{"formula": "Zn2SnO4", "sg": "I41/amd", "case": "at 9 GPa", "xc": "DFT (PBEsol)", "lowest zone-centre optic mode frequency (negative when imaginary) [cm-1]": -82.03}
{"formula": "Al4FeMn3", "sg": "P4/mmm", "case": "+3% biaxial strain in the (110) plane", "xc": "DFT (PBEsol)", "mean atomic volume [A^3/atom]": 12.7}
{"formula": "AgF5KORbTi", "sg": "Imm2", "xc": "SevenNet-l3i5 (machine-learned potential)", "mean atomic volume [A^3/atom]": 17.1}
{"formula": "BaAlAu2Zn", "sg": "I-4m2", "xc": "MACE-MPA-0 (machine-learned potential)", "remark": "without LO-TO splitting", "highest-frequency Γ mode without LO–TO splitting [cm-1]": 217}
{"formula": "Hf2PdPt", "sg": "Cmmm", "xc": "DFT (PBEsol)", "remark": "doubtful: it relaxed to a cell whose proportions differ from the given one's by over 8%", "polycrystalline transverse sound velocity [km/s]": 1.377, "elastic-constant Debye temperature TD [K]": 178.7}
{"formula": "Cd2HgS4Sn", "sg": "Pmm2", "case": "on the lattice of Cd2HgZnS4", "xc": "HSE06 hybrid DFT", "mean NN distance [angstrom]": 2.474, "mean Sn-site bond distance (CN = 4) [angstrom]": 2.666}
{"formula": "CdMgTe3Zn", "sg": "R3m", "xc": "r²SCAN+rVV10", "formation energy [eV atom⁻¹]": -0.67}
{"formula": "ordered In0.75Ga0.25Sb", "sg": "I-42m", "xc": "DFT (PBEsol)", "formation energy [eV atom⁻¹]": -0.08}
{"formula": "NiO2Pd", "sg": "R-3m", "case": "-1% biaxial strain in the (0001) plane", "xc": "HSE06 hybrid DFT", "lowest zone-centre optic mode frequency (negative when imaginary) [cm-1]": -178.8}
{"formula": "IrO8Pt2Ru", "sg": "Immm", "xc": "HSE06 hybrid DFT", "remark": "doubtful", "formation energy [eV atom⁻¹]": -0.73}
{"formula": "Rb2MnI4", "sg": "I4/mmm", "case": "-1.5% biaxial strain in the (001) plane", "xc": "optB86b-vdW+U", "net magnetization [μB per atom]": 0.00}
{"formula": "CuNiRhZr", "sg": "Pmmm", "xc": "DFT (PBEsol)", "formation energy [eV atom⁻¹]": -0.50}
{"formula": "SnNbAsO6", "sg": "P312", "xc": "DFT (PBEsol)", "CBM effective mass [mₑ]": 0.92}
{"formula": "AuH5Na2", "sg": "I4mm", "xc": "HSE06 hybrid DFT", "formation energy [eV atom⁻¹]": -0.10}
{"formula": "Y2ZrC3", "sg": "I4/mmm", "xc": "HSE06 hybrid DFT", "lowest zone-centre optic mode frequency (negative when imaginary) [cm-1]": 144.0}
{"formula": "AlScSi", "sg": "P-62m", "xc": "optB88-vdW", "remark": "doubtful: it includes the strain energy of another functional's geometry", "formation energy [eV atom⁻¹]": -0.55}